Calculated properties

compound & case & method & remark & decadic logarithm of the reaction rate constant in cm³ per molecule per second at 100 °C in the high-pressure limit & decadic logarithm of the reaction rate constant in cm³ per molecule per second at 200 °C in the high-pressure limit & decadic logarithm of the reaction rate constant in cm³ per molecule per second at 300 °C in the high-pressure limit & decadic logarithm of the reaction rate constant in cm³ per molecule per second at 400 °C in the high-pressure limit \\
\hline
protonolysis reaction NiCl2(g) + HBr(g) → NiBrCl(g) + HCl(g) & - & transition-state theory with Eckart tunneling on r2SCAN-D4//ωB97X-D3(BJ) & the same calculation in ωB97M-V missed its lab check on rates; overstated, as the saddle lies below the reactants & -9.5 & -9.5 & -9.5 & -9.5 \\
gas-phase silylation Rh(EtCp)(cod) + SiH4 → Rh(SiH3)(cod) + EtCpH & EtCpH: 1-ethylcyclopentadiene, cod: 1,5-cyclooctadiene & transition-state theory with Eckart tunneling on PW6B95-D3(BJ)//ωB97X-D3(BJ) & not checked against measurements; part of the path wasn't followed, so the barrier may be higher; a lower saddle may exist & -32.5 & -28.3 & -25.6 & -23.7 \\
metathesis reaction GaH(CH3)2 + AlH3 → GaH2(CH3) + AlH2(CH3) in the gas phase & - & transition-state theory with Eckart tunneling on CCSD(T)//ωB97X-D3(BJ) & not checked against measurements; in ωB97M-V at 300 °C it's limited by collisions, so only an upper bound; overstated, as the saddle lies below the reactants; its basis overbinds saddles with such heavy atoms, so the barrier is probably too low & -9.3 & -9.3 & -9.5 & -9.8 \\
metathesis reaction RuH(O)F3 + SiH4 → RuH2(O)F2 + SiH3F in the gas phase & - & transition-state theory with Eckart tunneling on PBE0-D3(BJ)//ωB97X-D3(BJ) & not checked against measurements; a species has a lower, rearranged form & -21.2 & -19.6 & -18.5 & -17.7 \\